Computed values

palladium(II) selenite (P2₁/m, monoclinic) | G₀W₀@r²SCAN (with r²SCAN's spin-orbit coupling added) | calculated spin-orbit-corrected G0W0 minimum direct gap: 2.96 eV | calculated minimum direct gap minus fundamental gap from G0W0 with spin-orbit coupling: 0.28 eV
La5Cu19P12 (P-62m) | r²SCAN | calculated band gap: 0.00 eV
monoclinic FeAsO4 (P21/c) | r²SCAN | incompressibility: 82 GPa
ScMn₂ (Cmcm, orthorhombic) | r²SCAN | incompressibility: 66 GPa
PdSn (Pm-3m) | r²SCAN | calculated band gap: 0.00 eV; vs expt.: PdSn (B31, Pnma): band gap = 0 eV (a metal, no gap)
(CH₆N₃)(C₃H₂O₅N₅)·H₂O (P-1, triclinic) | r²SCAN+rVV10 | incompressibility: 26 GPa
Li₂TiN₂ (P-3m1, trigonal) | r²SCAN | enthalpy of formation: -1.23 eV atom⁻¹
LaAgNb₂O₇ (P4/mmm, tetragonal) | derived from the RPA on formation and cohesion (on r²SCAN's orbitals) | RPA-calculated energy of formation per atom of oxygen: -4.17 eV
Hf2ZnB2 (P-6m2) | r²SCAN | density: 10.70 g/cm³ | energy above the convex hull of competing phases: 110 meV/atom | atomization energy per atom: 5.95 eV atom⁻¹ | total DOS at the Fermi energy: 0.49 per eV per atom
AlSI (Pca2₁, orthorhombic) | r²SCAN | enthalpy of formation: -1.06 eV atom⁻¹
ScCu2 (I4/mmm) | r²SCAN | shear modulus μ: 46 GPa | E-modulus: 122 GPa
ErCoAl (Amm2, orthorhombic) | r²SCAN | density: 8.15 g/cm³ | energy above the convex hull of competing phases: 50 meV/atom | total DOS at the Fermi energy: 0.53 per eV per atom